First-principles data

[r²SCAN] Cs2Th(PO4)2 (No. 141): P 3p orbital occupancy per atom = 1.0, centre of gravity of the occupied P 3p states with respect to the top of the valence band = -4.59 eV, O 2p orbital occupancy per atom = 5.0, centre of gravity of the occupied O 2p states with respect to the top of the valence band = -2.30 eV
[r²SCAN] La2Pd4Al3Si (No. 115): La 5d orbital occupancy per atom = 2.1, normalized first moment of the occupied La 5d projected density of states about E_F = -2.41 eV, La 4f orbital occupancy per atom = 0.2, normalized first moment of the occupied La 4f projected density of states about E_F = -1.94 eV, Pd 4d orbital occupancy per atom = 9.3, normalized first moment of the occupied Pd 4d projected density of states about E_F = -3.73 eV
[r²SCAN] AgZnGa3 (No. 63): Ag 4d orbital occupancy per atom = 9.7, normalized first moment of the occupied Ag 4d projected density of states about E_F = -5.57 eV, Zn 3d orbital occupancy per atom = 9.9, normalized first moment of the occupied Zn 3d projected density of states about E_F = -7.99 eV, Ga 4s orbital occupancy per atom = 1.3, normalized first moment of the occupied Ga 4s projected density of states about E_F = -6.23 eV
[r²SCAN+rVV10] RbBaTaO4 (No. 11): O 2p orbital occupancy per atom = 5.0, centre of gravity of the occupied O 2p states with respect to the top of the valence band = -1.21 eV
[r²SCAN+rVV10] C10H12BrNO3 (P21): C 2p orbital occupancy per atom = 2.7, centre of gravity of the occupied C 2p states with respect to the top of the valence band = -5.01 eV, H 1s orbital occupancy per atom = 0.7, centre of gravity of the occupied H 1s states with respect to the top of the valence band = -5.41 eV, O 2p orbital occupancy per atom = 4.7, centre of gravity of the occupied O 2p states with respect to the top of the valence band = -3.34 eV
[r²SCAN] Ni6PtSb (No. 187): Sb 5p orbital occupancy per atom = 3.6, normalized first moment of the occupied Sb 5p projected density of states about E_F = -5.39 eV
[r²SCAN+U] Na4CuPd3O8 (No. 12): Cu 3d orbital occupancy per atom = 9.2, centre of gravity of the occupied Cu 3d states with respect to the top of the valence band = -4.13 eV, Pd 4d orbital occupancy per atom = 8.1, centre of gravity of the occupied Pd 4d states with respect to the top of the valence band = -3.36 eV, O 2p orbital occupancy per atom = 5.0, centre of gravity of the occupied O 2p states with respect to the top of the valence band = -3.39 eV
[r²SCAN] La2Ni2Ga (No. 127): La 5d orbital occupancy per atom = 2.4, normalized first moment of the occupied La 5d projected density of states about E_F = -2.20 eV, La 4f orbital occupancy per atom = 0.2, normalized first moment of the occupied La 4f projected density of states about E_F = -1.43 eV, Ni 3d orbital occupancy per atom = 8.9, normalized first moment of the occupied Ni 3d projected density of states about E_F = -1.79 eV
[r²SCAN] CrRuIrAl (No. 216): Al 3p orbital occupancy per atom = 2.3, centre of gravity of the occupied Al 3p states with respect to the top of the valence band = -4.13 eV
[r²SCAN+rVV10] Ba2SnAsP (No. 11): Ba 5p orbital occupancy per atom = 6.0, centre of gravity of the occupied Ba 5p states with respect to the top of the valence band = -13.66 eV, Sn 5s orbital occupancy per atom = 1.6, centre of gravity of the occupied Sn 5s states with respect to the top of the valence band = -7.21 eV, Sn 5p orbital occupancy per atom = 2.7, As 4s orbital occupancy per atom = 1.8
[r²SCAN+U] KFeGaF6 (C2/c): Ga 4p orbital occupancy per atom = 0.5, centre of gravity of the occupied Ga 4p states with respect to the top of the valence band = -6.45 eV, F 2p orbital occupancy per atom = 5.6, centre of gravity of the occupied F 2p states with respect to the top of the valence band = -5.07 eV
[r²SCAN] SrAg4Bi (No. 216): Ag 4d orbital occupancy per atom = 9.9, normalized first moment of the occupied Ag 4d projected density of states about E_F = -4.91 eV, Bi 6s orbital occupancy per atom = 1.9, normalized first moment of the occupied Bi 6s projected density of states about E_F = -11.00 eV, Bi 6p orbital occupancy per atom = 4.1, normalized first moment of the occupied Bi 6p projected density of states about E_F = -2.61 eV
[r²SCAN] Y3Ir3Si2 (No. 62): Y 4d orbital occupancy per atom = 2.0, normalized first moment of the occupied Y 4d projected density of states about E_F = -2.59 eV, Ir 5d orbital occupancy per atom = 8.1, normalized first moment of the occupied Ir 5d projected density of states about E_F = -2.87 eV, Si 3p orbital occupancy per atom = 2.9, normalized first moment of the occupied Si 3p projected density of states about E_F = -3.87 eV
[r²SCAN] BaIn2Sn4 (No. 65): Ba 5p orbital occupancy per atom = 6.0, normalized first moment of the occupied Ba 5p projected density of states about E_F = -14.52 eV, In 5s orbital occupancy per atom = 1.2, normalized first moment of the occupied In 5s projected density of states about E_F = -5.55 eV, In 5p orbital occupancy per atom = 2.1, normalized first moment of the occupied In 5p projected density of states about E_F = -3.41 eV
[r²SCAN+rVV10] Sn3Sb2Te (No. 70): Sn 5s orbital occupancy per atom = 1.7, normalized first moment of the occupied Sn 5s projected density of states about E_F = -6.76 eV, Sn 5p orbital occupancy per atom = 2.2, Sb 5s orbital occupancy per atom = 1.6, normalized first moment of the occupied Sb 5s projected density of states about E_F = -9.25 eV, Sb 5p orbital occupancy per atom = 3.4
[r²SCAN] Y6CuSe3S2 (No. 12): Y 4d orbital occupancy per atom = 2.2, Cu 3d orbital occupancy per atom = 9.6, normalized first moment of the occupied Cu 3d projected density of states about E_F = -3.48 eV, Se 4p orbital occupancy per atom = 4.6, normalized first moment of the occupied Se 4p projected density of states about E_F = -4.81 eV, S 3p orbital occupancy per atom = 4.7
[r²SCAN] Mg12Zn2In5 (No. 12): Zn 3d orbital occupancy per atom = 10, normalized first moment of the occupied Zn 3d projected density of states about E_F = -7.67 eV, In 5s orbital occupancy per atom = 1.6, normalized first moment of the occupied In 5s projected density of states about E_F = -5.59 eV, In 5p orbital occupancy per atom = 3.3, normalized first moment of the occupied In 5p projected density of states about E_F = -2.71 eV
[r²SCAN+U] LiFeGe2O6 (No. 15): Fe 3d orbital occupancy per atom = 5.6, centre of gravity of the occupied Fe 3d states with respect to the top of the valence band = -5.54 eV, Ge 4s orbital occupancy per atom = 0.5, centre of gravity of the occupied Ge 4s states with respect to the top of the valence band = -7.51 eV, Ge 4p orbital occupancy per atom = 1.0, centre of gravity of the occupied Ge 4p states with respect to the top of the valence band = -4.38 eV
[r²SCAN+rVV10] K3La2YSe6 (No. 12): Se 4p orbital occupancy per atom = 4.9, centre of gravity of the occupied Se 4p states with respect to the top of the valence band = -1.19 eV
[r²SCAN+rVV10] SrPtBr6 (No. 15): Pt 5d orbital occupancy per atom = 8.3, centre of gravity of the occupied Pt 5d states with respect to the top of the valence band = -3.48 eV, Br 4p orbital occupancy per atom = 5.4, centre of gravity of the occupied Br 4p states with respect to the top of the valence band = -1.87 eV
[r²SCAN+rVV10] Na2PaNpTe4 (P2/m): Te 5s orbital occupancy per atom = 1.7, normalized first moment of the occupied Te 5s projected density of states about E_F = -11.60 eV, Te 5p orbital occupancy per atom = 4.6, normalized first moment of the occupied Te 5p projected density of states about E_F = -3.23 eV
[r²SCAN] BaSr5Au6 (No. 65): Ba 5p orbital occupancy per atom = 6.0, normalized first moment of the occupied Ba 5p projected density of states about E_F = -14.11 eV, Au 5d orbital occupancy per atom = 9.9, normalized first moment of the occupied Au 5d projected density of states about E_F = -4.62 eV
[r²SCAN] Y3Pd2Ge4 (No. 12): Ge 4p orbital occupancy per atom = 2.9, normalized first moment of the occupied Ge 4p projected density of states about E_F = -2.99 eV
[r²SCAN] Ag4SbSe (No. 123): Ag 4d orbital occupancy per atom = 9.9, normalized first moment of the occupied Ag 4d projected density of states about E_F = -4.56 eV, Sb 5s orbital occupancy per atom = 1.8, normalized first moment of the occupied Sb 5s projected density of states about E_F = -9.69 eV, Sb 5p orbital occupancy per atom = 3.9, normalized first moment of the occupied Sb 5p projected density of states about E_F = -3.10 eV
[r²SCAN] Sr2ZrRh4Sb3 (P-4m2): Zr 4d orbital occupancy per atom = 3.0, normalized first moment of the occupied Zr 4d projected density of states about E_F = -2.50 eV, Rh 4d orbital occupancy per atom = 8.6, normalized first moment of the occupied Rh 4d projected density of states about E_F = -2.63 eV, Sb 5s orbital occupancy per atom = 1.6, normalized first moment of the occupied Sb 5s projected density of states about E_F = -10.27 eV
[r²SCAN+rVV10] C6H9N3O2 (No. 4): C 2p orbital occupancy per atom = 2.6, centre of gravity of the occupied C 2p states with respect to the top of the valence band = -5.45 eV, H 1s orbital occupancy per atom = 0.6, centre of gravity of the occupied H 1s states with respect to the top of the valence band = -6.75 eV, O 2p orbital occupancy per atom = 4.7, centre of gravity of the occupied O 2p states with respect to the top of the valence band = -3.16 eV
[r²SCAN] TiRh2Cd (No. 123): Ti 3d orbital occupancy per atom = 2.7, normalized first moment of the occupied Ti 3d projected density of states about E_F = -2.87 eV, Rh 4d orbital occupancy per atom = 8.5, normalized first moment of the occupied Rh 4d projected density of states about E_F = -2.81 eV, Cd 4d orbital occupancy per atom = 10, normalized first moment of the occupied Cd 4d projected density of states about E_F = -9.00 eV
[r²SCAN] Mg3Cu8In (No. 156): Cu 3d orbital occupancy per atom = 9.8, normalized first moment of the occupied Cu 3d projected density of states about E_F = -3.11 eV, In 5s orbital occupancy per atom = 1.4, normalized first moment of the occupied In 5s projected density of states about E_F = -6.05 eV, In 5p orbital occupancy per atom = 3.2, normalized first moment of the occupied In 5p projected density of states about E_F = -3.33 eV
[r²SCAN] SrRhZnSi2 (No. 119): Rh 4d orbital occupancy per atom = 8.6, normalized first moment of the occupied Rh 4d projected density of states about E_F = -2.63 eV, Zn 3d orbital occupancy per atom = 9.9, normalized first moment of the occupied Zn 3d projected density of states about E_F = -7.72 eV, Si 3p orbital occupancy per atom = 3.4, normalized first moment of the occupied Si 3p projected density of states about E_F = -3.12 eV
[r²SCAN] Sc2MgAu4Sn (No. 166): Sn 5p orbital occupancy per atom = 3.3, normalized first moment of the occupied Sn 5p projected density of states about E_F = -3.49 eV
[r²SCAN+U] CrSbO4 (Cmmm): Cr 3d orbital occupancy per atom = 4.0, centre of gravity of the occupied Cr 3d states with respect to the top of the valence band = -2.47 eV, Sb 5s orbital occupancy per atom = 0.7, centre of gravity of the occupied Sb 5s states with respect to the top of the valence band = -9.44 eV, Sb 5p orbital occupancy per atom = 1.1, centre of gravity of the occupied Sb 5p states with respect to the top of the valence band = -6.07 eV
[r²SCAN+U+rVV10] MgMnIn2Br6 (No. 2): Mn 3d orbital occupancy per atom = 5.2, centre of gravity of the occupied Mn 3d states with respect to the top of the valence band = -3.67 eV, In 5s orbital occupancy per atom = 2.0, centre of gravity of the occupied In 5s states with respect to the top of the valence band = -2.03 eV, In 5p orbital occupancy per atom = 0.8, Br 4p orbital occupancy per atom = 5.6